Compound	Space group	Case	Theory	E<sub>vac</sub> − E<sub>F</sub> [eV]
Ta3Ni2Si	Fd-3m	(110) surface, ending in Ni over 2 Ta	r²SCAN	4.07
(110)-oriented A15 GaV<sub>3</sub> surface	-	terminated by a half-occupied layer of Ga, with 2 V beneath	r²SCAN	4.43
(100)-oriented RhTi surface	P4/mmm	Ti-terminated, with Rh beneath	r²SCAN	3.75
NbIr3	Pm-3m	(100) surface, ending in half a plane of Ir over NbIr	r²SCAN	4.54
(10-12)-oriented AuCaSb surface	P6<sub>3</sub>mc	Sb-terminated, with Au and 2 Ca beneath	r²SCAN	3.88
ThCr2Si2-type SrCo2P2	I4/mmm	(101) surface, ending in P over Co	r²SCAN	4.37
CaCr2P2	I4/mmm	(001) surface, ending in half a plane of Ca over P	r²SCAN	2.41
(10-11)-oriented PtLi<sub>2</sub> surface	P6/mmm	Li-terminated, with Pt beneath	r²SCAN	3.09